elementary step CH3CH(CH3)OH(ad) → CH3C(CH3)OH(ad) + H(ad) on acac-modified Rh(111) (ligand density 1.9 nm⁻²), 1.57 nm² cell, acac: acetylacetonate | harmonic transition-state theory on RPBE//rev-vdW-DF2 (remark: the barrier may be too high, as the path starts above the reactants' lowest state; any barrier to entering the layer is left out; may be too fast, as any rise to the separated fragments isn't counted) | log10 of the probability of reaction per impinging gas molecule at 300 °C, provided the layer does not block it: -18.3
reaction Ru(cymene)(tmm)* → Ru(CH2C(CH)CH2)(cymene)* + H* on Ru(0001) precovered with 3.8 NH per nm², 1.59 nm² cell, cymene: p-cymene, tmm: trimethylenemethane | harmonic transition-state theory on r2SCAN+rVV10//rev-vdW-DF2 (remark: the same calculation in rev-vdW-DF2 missed its lab check on clean surfaces' barriers; any barrier to entering the layer is left out; may be too fast, as any rise to the separated fragments isn't counted) | log10 of the probability of reaction per impinging gas molecule at 300 °C, provided the layer does not block it: 0.0
reaction Mo(CH2CHCH2)Cp(CO)2* → Mo(CH2CHCH2)(CO)2* + (Cp)* on Mo(110) precovered with 11.4 O per nm², periodic surface cell of 1.75 square nanometres | harmonic transition-state theory on rev-vdW-DF2 (remark: this method missed its lab check on clean surfaces' barriers; the layer has a lower arrangement that the search missed; the layer rearranges into a higher form than its reference, and a lower one may exist; a lower path may have been missed; only an estimate, as no saddle converged; may be too fast, as any rise to the separated fragments isn't counted; DFT didn't follow the whole path) | log10 of the probability of reaction per impinging gas molecule at 300 °C, provided the layer does not block it: -19.4
reaction Ir(EtCp)(chd)* → Ir(EtCp)* + chd* on Ir(211) precovered with 7.7 CO per nm², 1.82 nm² cell, chd: 1,3-cyclohexadiene | harmonic transition-state theory on rev-vdW-DF2 (remark: this method missed its lab check on clean surfaces' barriers; the barrier may be far too high, as the path may not begin at the reactant's lowest pose; the saddle has no imaginary mode on a rigid slab; may be too fast, as any rise to the separated fragments isn't counted) | log10 of the probability of reaction per impinging gas molecule at 300 °C, provided the layer does not block it: -0.1